According to GW (G0W0 from r2SCAN), C4H10F4GeS2 in P2_1/c (under 4.5 GPa pressure) has a calculated band gap of 7.53 eV.